Simulation summary

PET-OMAD-S+D3(BJ) (machine-learned potential) gives TiSiC2(11-20) (space group P3m1) (8.0 Å thick) a surface energy of 2.55 J/m2. PBEsol predicts that the (11-20) surface of TaAl (space group R-3m) (8.8 Å film) (remark: doubtful: it includes the strain energy of another functional's geometry) has a surface energy of 2.10 J/m2. PET-OMat-S (machine-learned potential) predicts that the (11-20) surface of theta-TaN (space group P-6m2) (7.3 Å film) has a surface energy of 2.60 J/m2. PBEsol gives ordered Mg0.5Zn0.5(100) (space group Pmmn) (4.7 Å thick) a surface energy of 1.13 J/m2. PET-OMat-S (machine-learned potential) predicts that the (100) surface of Al5P2As3 (space group I-4m2) (4.0 Å film) has a surface energy of 0.62 J/m2. PBEsol gives the (100) surface of SnSiO4 (space group I-4) (7.9 Å film) a surface energy of 0.38 J/m2. PET-OMat-S (machine-learned potential) predicts that the (11-20) surface of Cd4SSeTe2 (space group R3m) (4.4 Å film) has a surface energy of 0.16 J/m2. PBE predicts that ilmenite-type lithium tantalate(0001) (9.7 Å thick) has a surface energy of 0.21 J/m2.